DFT results

[Pd(H2O)4]²⁺ + CH2N5⁻ = [Pd(CH3N5)(OH)(H2O)2]⁺ + H2O (aqueous), ligand, in any protonation state: 5-aminotetrazolate / LC-ωPBE-D3(BJ)/SMD//B3LYP-D4 with no outer waters (remark: the same calculation in ωB97M-V/SMD missed its lab check; the method's mean absolute error on like measurements is 8.8 log units) / log10 of the association constant at 25 °C 20.3
TiSi2O6 glass, reaction Ti-O + H2O → Ti-OH + H-O of one molecule with one Ti-O bond, at one 2.18 Å bond picked for a low transition state and for a low product, with the attacked Ti bonded to 6 O, and the leaving O to 3 Ti at angles of 92° and 98° to the bond, at the transition state / r2SCAN+rVV10 (remark: a learned potential made the glass; other bonds change too) / imaginary normal-mode frequency with the remainder of the glass matrix immobilized 846 1/cm / Ti–O distance (attacked atom to leaving atom) 3.36 Å / Ti–O distance (attacked atom to the molecule's O) 2.16 Å / internuclear distance r from the transferred H to the O of the attacking molecule 1.17 Å / distance d(O–H) between the leaving and transferred atoms 1.28 Å
germanium (space group Fd-3m), tensile axis ∥ [110], all other σ_ij = 0 / DFT-r2SCAN / ΔV/V_0 at 30% tensile strain 5.5 %
bcc-Mo Σ19 (116)[1-10] symmetric tilt grain boundary containing Cl, interstitial dopant, areal concentration 3.27×10¹⁸ m⁻² / r2SCAN + Landauer transport (remark: this method missed its lab check on pure metals' clean boundaries; the solute changed the boundary's structure; may not be converged) / solute-induced increase in specific grain boundary resistance 0.494 fΩ m² / specific resistance 1.34 fΩ m² / R̄ 62.5 % / Landauer–Büttiker conductance per unit area 0.4646 ×10¹⁵ S/m²
La on the Hf sublattice paired with a missing O atom at the 180° ferroelectric domain wall on (100) in polar orthorhombic (Pca2₁) HfO2, with the tetragonal pattern reversed and the polar layers in register, charge +1, defect at (0, 0, 0) and (-0.25, -0.25, -0.25) of the non-polar parent's cell, 3-fold O site, one defect per 51 Å² of wall / r2SCAN+rVV10 (remark: not checked against measurements; the defect changes its form as the wall passes; uncorrected for its images' field, which can attract the wall) / absolute domain-to-domain energy difference of the defect 1.634 eV
isolated neutral Al–Ar diatomic system, ΔE = E_pair − ΣE_atom, lowest electronic state identified / scalar-relativistic CCSD(T) (remark: not checked against measurements) / interatomic potential at 0.125 Å 11711.7 eV / interatomic potential at 0.15 Å 8562.0 eV / interatomic potential at 0.2 Å 4958.6 eV / interatomic potential at 0.25 Å 3117.8 eV / interatomic potential at 0.35 Å 1521.3 eV / interatomic potential at 0.4 Å 1135.0 eV
tungstia (space group P21/c), F interstitial / DD-RSH-CAM / nearest-neighbor F-W distance (charge state +2) 2.00 Å / nearest-neighbor F-W distance (charge state +1) 2.04 Å / nearest-neighbor F-W distance (charge state -1) 1.91 Å
magnesium- and titanium-codoped wurtzite AlN, with 16.7% and 16.7% of cation sites occupied, respectively, (0001) film, -3% biaxial strain, one Al32Mg8Ti8N48 SQS / DFT-PBEsol (remark: not checked against measurements) / unit-cell edge length a 3.097 Å / c 5.140 Å
a-InGaZnO (In:Ga:Zn = 1:1:2), In atom (neighbours O at 2.14, 2.22, 2.27, 2.37 and 2.45 Å; H at 1.81 Å; nearest metal Zn at 3.09 Å; 1.81 Å from the defect) at an O vacancy holding one H (charge -1; as H on metal; the missing O was bonded to 2 In and 2 Zn; nearest metals Zn at 1.6 Å, In at 1.9 Å, Zn at 2.3 Å, In at 2.8 Å and Zn at 3.5 Å) / HSE06 ΔSCF on r2SCAN geometries (remark: not checked against measurements; a learned potential made the glass; metals trap two of the electrons, and in HSE06 such forms are almost never as stable as charge +1; without the cell's charged background, about 0.2 eV higher per unit of positive charge) / E_B(In 3d) − ⟨E_B(In 3d, defect-free film)⟩ 0.19 eV
a-InGaZnO (In:Ga:Zn = 3:1:1), O atom (bonded to 3 In and 1 Ga at 1.89 to 2.20 Å), pristine, quenched model 1 / LAK on r2SCAN geometries (remark: such values missed their lab check; a learned potential made the glass) / ¹⁷O NMR quadrupolar coupling parameter C_Q -2.34 MHz
Hf0.5Zr0.5O2:Ti (Pca2₁, Ti on 6.25% of cation sites), (001)-oriented film at +2% epitaxial strain, biaxial, one Hf15Zr15Ti2O64 special quasirandom structure, uniform switching through the Pbcm phase, oxygen ions passing through the cation planes / HSE06 on r2SCAN+rVV10 geometries / computed band gap (at the transition state) 4.4 eV
a-InGaZnO (In:Ga:Zn = 3:2:1), O atom (bonded to 1 In, 1 Ga and 1 Zn; 3.62 Å from the defect) at an O vacancy holding two H (charge 0; as two H on metals; the missing O was bonded to 2 In and 1 Zn; nearest metals In at 2.0 Å, Zn at 2.3 Å, In at 2.4 Å, Ga at 2.8 Å and Ga at 3.4 Å) / DFT-r2SCAN (remark: not checked against measurements; a learned potential made the glass; with the core hole its sign may differ) / initial-state O 1s core-level binding energy shift relative to the O average in the defect-free film -0.29 eV / ΔE_B(O 1s, initial state) with respect to the same site in the defect-free cell 0.11 eV
wurtzite GaN with Sc on 16.7% of the cation sites, (0001) film at 0% biaxial strain, one quasi-random Ga40Sc8N48 cell, lowest unconstrained path found for polarization reversal in 48 formula units / r2SCAN+rVV10 (remark: not checked against measurements) / switching barrier E_b 104.6 meV per formula unit
isolated neutral Te–Pb diatomic system, ΔE = E_pair − ΣE_atom, lowest electronic state identified / scalar-relativistic CCSD(T) (remark: not checked against measurements; lacks spin-orbit coupling, which matters here) / interatomic potential at 2 Å 2.035 eV / interatomic potential at 2.2 Å -1.835 eV / interatomic potential at 2.4 Å -3.393 eV
antiperovskite Sc3SnC, r2SCAN lattice parameters and atomic positions / LAK + Boltzmann transport with a constant mean free path (remark: not checked against measurements) / relative resistivity change in a transverse magnetic field (orbital effect, averaged over three axes, B times mean free path of 100 T nm) 0.20 % / relative resistivity change in a transverse magnetic field (orbital effect, averaged over three axes, B times mean free path of 1000 T nm) 13 % / three-axis-averaged longitudinal orbital magnetoresistance at Bλ = 100 T·nm 0.042 % / three-axis-averaged longitudinal orbital magnetoresistance at Bλ = 1000 T·nm 1.7 %
tantalum(IV) carbide (space group Fm-3m), vacancy-mediated migration of Ru, C-site substitutional–vacancy pair, vacancy also on the C site / DFT-r2SCAN (remark: not checked against measurements; activation energies built on it missed their lab check) / activation energy for migration in three dimensions 2.78 eV / maximum saddle-point energy of the dopant-moving jumps, with the lowest dopant–vacancy pair as zero 1.42 eV
reaction Ta(CH3NCH2)(N(CH3)2)4* → Ta(N(CH3)2)4* + CH3NCH2* on Si-terminated TaSi2(10-12) / RPBE//rev-vdW-DF2 (remark: an earlier saddle may be higher) / activation energy from the adsorbed reactant 1.30 eV
free-standing wurtzite (P6_3mc) AlN(10-10) slab with 3 cation layers, unpassivated / r2SCAN+rVV10 (remark: not checked against measurements; it may have no barrier to the lower form; only metastable) / mean effective coordination number CN_eff for cation plane 1 from the top surface and its counterpart from the bottom surface 3.4 / mean effective coordination number CN_eff for cation plane 2 from the top surface and its counterpart from the bottom surface 3.9
L12 YPd3, r2SCAN lattice parameters and atomic positions / r2SCAN+SOC + Boltzmann transport with a constant relaxation time (remark: the same calculation in r2SCAN missed its lab check on Hall coefficients for a constant mean free path) / low-field ordinary Hall constant at 295 K (positive if hole-like) 0.880 ×10⁻¹⁰ m³/C
β-Si3N4(0001) with 6.0 NH2 and 6.0 NH per nm², reaction N-Zr(C5H5)(NMe2)2* + NH3 → N-Zr(C5H5)(NH2)(NMe2)* + HNMe2 (co-reactant's ligand exchange; following N-H* + ZrCp(NMe2)3 → N-Zr(C5H5)(NMe2)2* + HNMe2; the grafted Zr is bonded to one NH of the surface), 1.50 nm² cell / transition-state theory on HSE06-D3(BJ)//r2SCAN+rVV10 (remark: r2SCAN+rVV10 missed its lab check on barriers) / log10(k/s⁻¹) from the adsorbed state at 300 °C 7.7 / log10(k/s⁻¹) from the adsorbed state at 400 °C 8.5
HfO2:Mg (Pca2₁, 3.12% cation-site substitution, 1.56% of O sites vacant for charge balance), (111) film with ε_xx = ε_yy = -1% in the film plane, one Hf31MgO63 SQS supercell, homogeneous reversal, former spacer layers carrying the polarization afterwards and former polar layers acting as spacers / r2SCAN+rVV10 / mean distance moved by the anions relative to the cations 0.563 Å / effective charge per anion over the polarisation reversal path -1.95 e
electron-impact ion-pair formation from gas-phase MoO2(NH2)2 giving MoO(NH2)2⁺ and O⁻ / ωB97M-V//ωB97X-D3(BJ) (remark: not checked against measurements) / thermochemical threshold E_th(0 K) 12.11 eV
hydroxylated m-HfO2(-111) (2.3 terminal OH nm⁻², 2.3 bridging OH nm⁻²), reaction O-H* + Hf(MeCp)2Me(OMe) → O-Hf(MeCp)2Me* + MeOH (first ligand exchange), 1.31 nm² simulation cell / r2SCAN+rVV10 / formed Hf-O bond length in the final state (FS) 1.95 Å
10-cation-layer free-standing (110) slab of NaCl-type MgO (Fm-3m), uncapped, lattice free to relax in plane, pre-relaxation areas / r2SCAN+rVV10 (remark: this method missed its lab check) / interlayer relaxation between cation layers 1 and 2 relative to the bulk (numbered from the surface, averaged over both faces) -13.7 % / interlayer relaxation between cation layers 2 and 3 relative to the bulk (numbered from the surface, averaged over both faces) 7.5 % / interlayer relaxation between cation layers 3 and 4 relative to the bulk (numbered from the surface, averaged over both faces) -2.2 % / interlayer relaxation between cation layers 4 and 5 relative to the bulk (numbered from the surface, averaged over both faces) 1.7 % / interlayer relaxation between cation layers 5 and 6 relative to the bulk (numbered from the surface, averaged over both faces) -0.4 %